Q: What does PBEsol give for randomly placed Mo vacancies in Mo2N (space group I41/amd) (3.1 per 100 lattice sites, or 5% of the Mo sites) (remark: the perfect host distorts too; even the perfect host changes shape in PBEsol, so it may not keep this structure)?
A: The shortest N–N distance is 2.71 Å, the shortest N–Mo distance is 1.96 Å and the shortest Mo–Mo distance is 2.59 Å.

Task: estimate the r²SCAN+rVV10 result for the etch step (*Si)(*SiH)2SiF + F2(g) → (*Si)(*SiH)SiF2 + *SiHF (F2 breaking the Si-Si chain bond) on Si(110), with one H on each top Si atom (1.25 nm² cell) (remark: this method missed its lab check on barriers; a lower path may exist; for an etchant aimed at that atom, though a free one may go elsewhere; no saddle was found).
Answer: forward barrier from the starting geometry of the path 0.00 eV